{"formula": "gaseous Ga(CH2tBu)Cl2", "case": "name: dichloro(neopentyl)gallium", "xc": "binary-encounter-Bethe (BEB) theory on Hartree-Fock orbitals with an ωB97M-V threshold", "remark": "not checked against measurements", "total electron-impact ionization cross section at 12 eV [Å²]": 0.194, "total electron-impact ionization cross section at 15 eV [Å²]": 1.97, "total electron-impact ionization cross section at 20 eV [Å²]": 6.85, "total electron-impact ionization cross section at 30 eV [Å²]": 13.9, "total electron-impact ionization cross section at 50 eV [Å²]": 19.9, "total electron-impact ionization cross section at 70 eV [Å²]": 21.3}
{"formula": "gaseous AlCl2(NCO)", "case": "name: dichloro(isocyanato)aluminium", "xc": "binary-encounter-Bethe (BEB) theory on Hartree-Fock orbitals with an ωB97M-V threshold", "remark": "not checked against measurements", "total electron-impact ionization cross section at 12 eV [Å²]": 0.0461, "total electron-impact ionization cross section at 15 eV [Å²]": 0.921, "total electron-impact ionization cross section at 20 eV [Å²]": 3.55, "total electron-impact ionization cross section at 30 eV [Å²]": 7.55, "total electron-impact ionization cross section at 50 eV [Å²]": 11.1, "total electron-impact ionization cross section at 70 eV [Å²]": 11.9}
{"formula": "gaseous BMe(OH)2", "case": "name: dihydroxy(methyl)borane", "xc": "binary-encounter-Bethe (BEB) theory on Hartree-Fock orbitals with an ωB97M-V threshold", "remark": "not checked against measurements", "total electron-impact ionization cross section at 12 eV [Å²]": 0.0111, "total electron-impact ionization cross section at 15 eV [Å²]": 0.347, "total electron-impact ionization cross section at 20 eV [Å²]": 1.81, "total electron-impact ionization cross section at 30 eV [Å²]": 4.40, "total electron-impact ionization cross section at 50 eV [Å²]": 6.86, "total electron-impact ionization cross section at 70 eV [Å²]": 7.64}
{"formula": "gaseous GeEtCl3", "case": "name: trichloro(ethyl)germane", "xc": "binary-encounter-Bethe (BEB) theory on Hartree-Fock orbitals with an ωB97M-V threshold", "remark": "not checked against measurements", "total electron-impact ionization cross section at 12 eV [Å²]": 0.112, "total electron-impact ionization cross section at 15 eV [Å²]": 1.49, "total electron-impact ionization cross section at 20 eV [Å²]": 5.53, "total electron-impact ionization cross section at 30 eV [Å²]": 11.3, "total electron-impact ionization cross section at 50 eV [Å²]": 16.0, "total electron-impact ionization cross section at 70 eV [Å²]": 16.9}
{"formula": "gaseous AlMe2(CF3)", "case": "name: dimethyl(trifluoromethyl)aluminium", "xc": "binary-encounter-Bethe (BEB) theory on Hartree-Fock orbitals with an ωB97M-V threshold", "remark": "not checked against measurements", "total electron-impact ionization cross section at 12 eV [Å²]": 0.173, "total electron-impact ionization cross section at 15 eV [Å²]": 0.769, "total electron-impact ionization cross section at 20 eV [Å²]": 3.06, "total electron-impact ionization cross section at 30 eV [Å²]": 7.12, "total electron-impact ionization cross section at 50 eV [Å²]": 11.0, "total electron-impact ionization cross section at 70 eV [Å²]": 12.2}
{"formula": "gaseous ZrCl3(OEt)", "case": "name: trichloro(ethoxo)zirconium", "xc": "binary-encounter-Bethe (BEB) theory on Hartree-Fock orbitals with an ωB97M-V threshold", "remark": "not checked against measurements; Hartree-Fock's electronic state may differ from DFT's", "total electron-impact ionization cross section at 12 eV [Å²]": 0.265, "total electron-impact ionization cross section at 15 eV [Å²]": 2.02, "total electron-impact ionization cross section at 20 eV [Å²]": 6.55, "total electron-impact ionization cross section at 30 eV [Å²]": 12.8, "total electron-impact ionization cross section at 50 eV [Å²]": 18.0, "total electron-impact ionization cross section at 70 eV [Å²]": 19.3}
{"formula": "gaseous ScOCl", "case": "name: chlorooxoscandium", "xc": "binary-encounter-Bethe (BEB) theory on Hartree-Fock orbitals with an ωB97M-V threshold", "remark": "not checked against measurements; Hartree-Fock's electronic state may differ from DFT's", "total electron-impact ionization cross section at 12 eV [Å²]": 0.239, "total electron-impact ionization cross section at 15 eV [Å²]": 1.61, "total electron-impact ionization cross section at 20 eV [Å²]": 3.67, "total electron-impact ionization cross section at 30 eV [Å²]": 6.11, "total electron-impact ionization cross section at 50 eV [Å²]": 8.06, "total electron-impact ionization cross section at 70 eV [Å²]": 8.54}
{"formula": "gaseous AlMe(OH)2", "case": "name: dihydroxo(methyl)aluminium", "xc": "binary-encounter-Bethe (BEB) theory on Hartree-Fock orbitals with an ωB97M-V threshold", "remark": "not checked against measurements", "total electron-impact ionization cross section at 12 eV [Å²]": 0.113, "total electron-impact ionization cross section at 15 eV [Å²]": 0.677, "total electron-impact ionization cross section at 20 eV [Å²]": 2.61, "total electron-impact ionization cross section at 30 eV [Å²]": 5.54, "total electron-impact ionization cross section at 50 eV [Å²]": 8.12, "total electron-impact ionization cross section at 70 eV [Å²]": 8.84}
{"formula": "gaseous TaCl5(NCMe)", "case": "name: (acetonitrile)pentachlorotantalum", "xc": "binary-encounter-Bethe (BEB) theory on Hartree-Fock orbitals with an ωB97M-V threshold", "remark": "not checked against measurements; its ionization threshold is unsure; Hartree-Fock's electronic state may differ from DFT's", "total electron-impact ionization cross section at 12 eV [Å²]": 0.238, "total electron-impact ionization cross section at 15 eV [Å²]": 2.71, "total electron-impact ionization cross section at 20 eV [Å²]": 8.57, "total electron-impact ionization cross section at 30 eV [Å²]": 16.7, "total electron-impact ionization cross section at 50 eV [Å²]": 23.4, "total electron-impact ionization cross section at 70 eV [Å²]": 24.7}
{"formula": "gaseous TeO(OH)2", "case": "name: dihydroxooxotellurium", "xc": "binary-encounter-Bethe (BEB) theory on Hartree-Fock orbitals with an ωB97M-V threshold", "remark": "not checked against measurements", "total electron-impact ionization cross section at 12 eV [Å²]": 0.148, "total electron-impact ionization cross section at 15 eV [Å²]": 0.714, "total electron-impact ionization cross section at 20 eV [Å²]": 2.28, "total electron-impact ionization cross section at 30 eV [Å²]": 4.98, "total electron-impact ionization cross section at 50 eV [Å²]": 7.53, "total electron-impact ionization cross section at 70 eV [Å²]": 8.37}
{"formula": "gaseous TiCl3(OSiH3)", "case": "name: trichloro(siloxo)titanium", "xc": "binary-encounter-Bethe (BEB) theory on Hartree-Fock orbitals with an ωB97M-V threshold", "remark": "not checked against measurements; Hartree-Fock's electronic state may differ from DFT's", "total electron-impact ionization cross section at 12 eV [Å²]": 0.0604, "total electron-impact ionization cross section at 15 eV [Å²]": 1.32, "total electron-impact ionization cross section at 20 eV [Å²]": 5.37, "total electron-impact ionization cross section at 30 eV [Å²]": 11.0, "total electron-impact ionization cross section at 50 eV [Å²]": 15.5, "total electron-impact ionization cross section at 70 eV [Å²]": 16.5}
{"formula": "gaseous Al(nBu)Cl2", "case": "name: butyldichloroaluminium", "xc": "binary-encounter-Bethe (BEB) theory on Hartree-Fock orbitals with an ωB97M-V threshold", "remark": "not checked against measurements", "total electron-impact ionization cross section at 12 eV [Å²]": 0.248, "total electron-impact ionization cross section at 15 eV [Å²]": 1.94, "total electron-impact ionization cross section at 20 eV [Å²]": 6.40, "total electron-impact ionization cross section at 30 eV [Å²]": 12.7, "total electron-impact ionization cross section at 50 eV [Å²]": 17.9, "total electron-impact ionization cross section at 70 eV [Å²]": 18.9}
{"formula": "gaseous GeMeCl3", "case": "name: trichloro(methyl)germane", "xc": "binary-encounter-Bethe (BEB) theory on Hartree-Fock orbitals with an ωB97M-V threshold", "remark": "not checked against measurements", "total electron-impact ionization cross section at 12 eV [Å²]": 0.0567, "total electron-impact ionization cross section at 15 eV [Å²]": 1.29, "total electron-impact ionization cross section at 20 eV [Å²]": 4.83, "total electron-impact ionization cross section at 30 eV [Å²]": 9.75, "total electron-impact ionization cross section at 50 eV [Å²]": 13.7, "total electron-impact ionization cross section at 70 eV [Å²]": 14.5}
{"formula": "gaseous Si(allyl)F3", "case": "name: (allyl)trifluorosilane", "xc": "binary-encounter-Bethe (BEB) theory on Hartree-Fock orbitals with an ωB97M-V threshold", "remark": "not checked against measurements", "total electron-impact ionization cross section at 12 eV [Å²]": 0.282, "total electron-impact ionization cross section at 15 eV [Å²]": 0.768, "total electron-impact ionization cross section at 20 eV [Å²]": 2.34, "total electron-impact ionization cross section at 30 eV [Å²]": 6.03, "total electron-impact ionization cross section at 50 eV [Å²]": 9.77, "total electron-impact ionization cross section at 70 eV [Å²]": 11.1}
{"formula": "gaseous TaCl5(C2H4)", "case": "name: pentachloro(ethylene)tantalum", "xc": "binary-encounter-Bethe (BEB) theory on Hartree-Fock orbitals with an ωB97M-V threshold", "remark": "not checked against measurements; Hartree-Fock's electronic state may differ from DFT's", "total electron-impact ionization cross section at 12 eV [Å²]": 0.175, "total electron-impact ionization cross section at 15 eV [Å²]": 2.11, "total electron-impact ionization cross section at 20 eV [Å²]": 7.71, "total electron-impact ionization cross section at 30 eV [Å²]": 15.5, "total electron-impact ionization cross section at 50 eV [Å²]": 21.9, "total electron-impact ionization cross section at 70 eV [Å²]": 23.2}
{"formula": "gaseous SiHF2Br", "case": "name: bromodifluorosilane", "xc": "binary-encounter-Bethe (BEB) theory on Hartree-Fock orbitals with an ωB97M-V threshold", "remark": "not checked against measurements", "total electron-impact ionization cross section at 12 eV [Å²]": 0.0855, "total electron-impact ionization cross section at 15 eV [Å²]": 0.877, "total electron-impact ionization cross section at 20 eV [Å²]": 2.37, "total electron-impact ionization cross section at 30 eV [Å²]": 4.98, "total electron-impact ionization cross section at 50 eV [Å²]": 7.31, "total electron-impact ionization cross section at 70 eV [Å²]": 7.96}